First-principles data

DFT (r2SCAN) run on B3C4Sc4 [Cmmm, orthorhombic] finished: 3d orbital population per Sc atom (occupied states) = 1.7, occupied Sc 3d band center relative to the Fermi level = -3.02 eV, 2p orbital population per B atom (occupied states) = 2.4, 2p orbital population per C atom (occupied states) = 3.4, occupied C 2p band center relative to the Fermi level = -3.20 eV
r2SCAN+rVV10 run on C3H9N9O2 [P21, monoclinic] finished: electron effective mass in a direction tilted 10 degrees from the c axis = 9.1 m_0, effective mass of electrons along the crystallographic b axis = 16 m_0, conduction-band effective mass 10° off the bc-plane normal = 23 m_0
r2SCAN+rVV10 run on As2GeLa4 [I-42d, tetragonal] finished: interband contribution to ε_2 at 0.5 eV = 30, interband contribution to ε_2 at 0.75 eV = 9.1, interband contribution to ε_2 at 1 eV = 11, interband contribution to ε_2 at 1.25 eV = 19, interband contribution to ε_2 at 1.5 eV = 18, interband contribution to ε_2 at 2 eV = 7.6
DFT (r2SCAN) run on F7Fr2Th [C2/c, monoclinic] finished: spontaneous magnetization = 0.058 T